Computed values

| Formula | Symmetry | System | measured | Method | Result |
|---|---|---|---|---|---|
| AlInSb2 | P-4m2, tetragonal | +1.5% shear strain between [001] and [110] | - | DFT (LDA) | average nearest-neighbor distance ⟨dNN⟩ 2.692 Å; minimum first-shell coordination distance d_min of In 2.776 Å; maximum distance from In to its first-shell neighbors 2.785 Å |
| GeBiSbTe4 | - | isolated sheet, +3% biaxial strain in its plane | - | DFT (PBEsol) | average nearest-neighbor distance ⟨dNN⟩ 3.000 Å; thickness t measured between outermost atomic centres 10.73 Å; minimum first-shell coordination distance d_min of Ge 2.849 Å; maximum distance from Ge to its first-shell neighbors 2.849 Å |
| ZnCdAsI | R3m, rhombohedral | -3% biaxial strain in the (0001) plane, other dimensions held | - | DFT (PBEsol) | average nearest-neighbor distance ⟨dNN⟩ 2.488 Å; minimum first-shell coordination distance d_min of I 2.808 Å; maximum distance from I to its first-shell neighbors 2.808 Å |
| zirconium titanate (ZrTiO4) | Cmmm, orthorhombic | +1.5% shear strain between [100] and [001] | - | DFT (PBE) | average nearest-neighbor distance ⟨dNN⟩ 2.004 Å; minimum first-shell coordination distance d_min of O 1.976 Å; maximum distance from O to its first-shell neighbors 2.129 Å |
| NiAs-type molybdenum mononitride | P6_3/mmc, hexagonal | -2.4% biaxial strain in the (10-10) plane, other dimensions held | - | DFT (PBEsol) | average nearest-neighbor distance ⟨dNN⟩ 2.122 Å; minimum first-shell coordination distance d_min of Mo 2.122 Å; maximum distance from Mo to its first-shell neighbors 2.125 Å |
| Nb4AsP3 | Cm | +1.6% biaxial strain in the (100) plane, other dimensions held | - | DFT (PBE) | average nearest-neighbor distance ⟨dNN⟩ 2.576 Å; minimum first-shell coordination distance d_min of P 2.560 Å; maximum distance from P to its first-shell neighbors 2.612 Å |
| YSc2N3 | C2/m, monoclinic | on the lattice of Sc2InN3 | - | DFT (PBEsol) | average nearest-neighbor distance ⟨dNN⟩ 2.228 Å; average nearest-neighbor distance at the 6-coordinate Y site 2.306 Å |
| GeTiO4 | Pmn2_1, orthorhombic | on the lattice of GeSiO4 | - | DFT (PBEsol) | average nearest-neighbor distance ⟨dNN⟩ 1.836 Å; average nearest-neighbor distance at the 6-coordinate Ti site 1.878 Å |
| Pt3Cd | Pm-3m | - | a = 3.977 Å (α', ordered Cu3Au type) | DFT (PBEsol) | average nearest-neighbor distance ⟨dNN⟩ 2.813 Å; unit-cell edge length a 3.977 Å; average nearest-neighbor distance at the 12-coordinate Cd site 2.813 Å |
| Si4GeSn3 | P2, monoclinic | +3% uniaxial strain along [010], other dimensions held | - | DFT (r2SCAN) | average nearest-neighbor distance ⟨dNN⟩ 2.512 Å; minimum first-shell coordination distance d_min of Ge 2.491 Å; maximum distance from Ge to its first-shell neighbors 2.648 Å |
| Na2Tl2PBr | P4mm, tetragonal | on the lattice of Cs2Na2PBr | - | DFT (PBE) | average nearest-neighbor distance ⟨dNN⟩ 2.925 Å; Tl-site bond distance averaged over the first neighbor shell 4.121 Å |
| GeSi4C5 | P3m1, trigonal | on the lattice of SnSi4C5 | - | DFT (PBE) | average nearest-neighbor distance ⟨dNN⟩ 1.951 Å; average nearest-neighbor distance at the 4-coordinate Ge site 2.008 Å |
| Ni3CoSi8 | Cmmm, orthorhombic | +3% uniaxial strain along [001], other dimensions held | - | DFT (PBE) | average nearest-neighbor distance ⟨dNN⟩ 2.339 Å; minimum first-shell coordination distance d_min of Si 2.319 Å; maximum distance from Si to its first-shell neighbors 2.752 Å |
| TiSnPb2O6 | Pmm2, orthorhombic | +2.25% shear strain between [100] and [001] | - | DFT (PBE) | average nearest-neighbor distance ⟨dNN⟩ 2.039 Å; minimum first-shell coordination distance d_min of Ti 1.736 Å; maximum distance from Ti to its first-shell neighbors 1.736 Å |
| Pd5CoFe2 | P4/mmm, tetragonal | +1.5% biaxial strain in the (100) plane, other dimensions held | - | DFT (PBEsol) | average nearest-neighbor distance ⟨dNN⟩ 2.658 Å; minimum first-shell coordination distance d_min of Co 2.675 Å; maximum distance from Co to its first-shell neighbors 2.718 Å |
| CuAg2Co5 | P3m1, trigonal | -2.25% biaxial strain in the (0001) plane, other dimensions held | - | DFT (PBEsol) | average nearest-neighbor distance ⟨dNN⟩ 2.447 Å; minimum first-shell coordination distance d_min of Co 2.377 Å; maximum distance from Co to its first-shell neighbors 2.719 Å |
| Ga3AlN4 | Pm | -2.25% biaxial strain in the (001) plane, other dimensions held | - | DFT (PBEsol) | average nearest-neighbor distance ⟨dNN⟩ 1.891 Å; minimum first-shell coordination distance d_min of Ga 1.908 Å; maximum distance from Ga to its first-shell neighbors 1.934 Å |
| Sc4N3F3 | C2, monoclinic | +2% uniaxial strain along [100], other dimensions held | - | DFT (PBEsol) | average nearest-neighbor distance ⟨dNN⟩ 2.083 Å; minimum first-shell coordination distance d_min of N 2.043 Å; maximum distance from N to its first-shell neighbors 2.294 Å |
| SnCdI4 | - | isolated sheet, on the lattice of PbSnI4 | - | DFT (PBE) | average nearest-neighbor distance ⟨dNN⟩ 3.094 Å; thickness t measured between outermost atomic centres 3.432 Å; average nearest-neighbor distance at the 6-coordinate Cd site 3.081 Å |
| Hg5STe4 | Cm, monoclinic | on the lattice of Cd5STe4 | - | DFT (PBE) | average nearest-neighbor distance ⟨dNN⟩ 2.776 Å; average nearest-neighbor distance at the 4-coordinate Hg site 2.812 Å |
| Al4NPAs2 | R3m | on the lattice of Ga4NPAs2 | - | DFT (PBE) | average nearest-neighbor distance ⟨dNN⟩ 2.257 Å; Al-site bond distance averaged over the first neighbor shell 2.338 Å |
| lithium bismuthate (LiBiO3) | R-3, rhombohedral | on the lattice of LiNbO3 | - | DFT (PBE) | average nearest-neighbor distance ⟨dNN⟩ 2.022 Å; average nearest-neighbor distance at the 3-coordinate Bi site 2.063 Å |
| InAlO3 | R3c, rhombohedral | +1.6% biaxial strain in the (0001) plane, other dimensions held | - | DFT (PBEsol) | average nearest-neighbor distance ⟨dNN⟩ 1.957 Å; minimum first-shell coordination distance d_min of In 2.128 Å; maximum distance from In to its first-shell neighbors 2.295 Å |
| Cu2CaSrO4 | I4/mmm, tetragonal | +1% biaxial strain in the (001) plane, other dimensions held | - | DFT (PBE) | average nearest-neighbor distance ⟨dNN⟩ 2.131 Å; minimum first-shell coordination distance d_min of O 1.978 Å; maximum distance from O to its first-shell neighbors 1.978 Å |
| GeSb2S4 | - | isolated sheet, -0.5% biaxial strain in its plane | - | rev-vdW-DF2 | average nearest-neighbor distance ⟨dNN⟩ 2.652 Å; thickness t measured between outermost atomic centres 10.11 Å; minimum first-shell coordination distance d_min of Ge 2.505 Å; maximum distance from Ge to its first-shell neighbors 2.505 Å |
| iodine pentoxide (I2O5) | P2_1/c, monoclinic | +3% biaxial strain in the (010) plane, other dimensions held | - | DFT (r2SCAN) | average nearest-neighbor distance ⟨dNN⟩ 1.813 Å; minimum first-shell coordination distance d_min of O 1.773 Å; maximum distance from O to its first-shell neighbors 1.971 Å |
| Cr4AlCuS8 | F-43m, cubic | +1% biaxial strain in the (111) plane, other dimensions held | - | DFT (PBE) | average nearest-neighbor distance ⟨dNN⟩ 2.336 Å; minimum first-shell coordination distance d_min of S 2.304 Å; maximum distance from S to its first-shell neighbors 2.472 Å |
| Ba2CuO2Cl | R-3m | +2% biaxial strain in the (0001) plane, other dimensions held | - | DFT (PBEsol) | average nearest-neighbor distance ⟨dNN⟩ 2.314 Å; minimum first-shell coordination distance d_min of Cl 3.337 Å; maximum distance from Cl to its first-shell neighbors 3.337 Å |
| Ti3VO8 | C2/m | +1.8% shear strain between [010] and [100] | - | DFT (PBE) | average nearest-neighbor distance ⟨dNN⟩ 1.940 Å; minimum first-shell coordination distance d_min of V 1.916 Å; maximum distance from V to its first-shell neighbors 1.963 Å |
| Ir3LaGeSi | P6/mmm, hexagonal | -4.5% biaxial strain in the (0001) plane, other dimensions held | - | DFT (PBEsol) | average nearest-neighbor distance ⟨dNN⟩ 2.518 Å; minimum first-shell coordination distance d_min of La 3.089 Å; maximum distance from La to its first-shell neighbors 3.752 Å |
| AgNaO2 | C2/m, monoclinic | +3% shear strain between [010] and [100] | - | DFT (PBEsol) | average nearest-neighbor distance ⟨dNN⟩ 2.096 Å; minimum first-shell coordination distance d_min of Na 2.383 Å; maximum distance from Na to its first-shell neighbors 2.437 Å |
| AlMo2Zr3N6 | P3m1, trigonal | +3% uniaxial strain along [0001], other dimensions held | - | DFT (PBEsol) | average nearest-neighbor distance ⟨dNN⟩ 2.202 Å; minimum first-shell coordination distance d_min of N 2.040 Å; maximum distance from N to its first-shell neighbors 2.340 Å |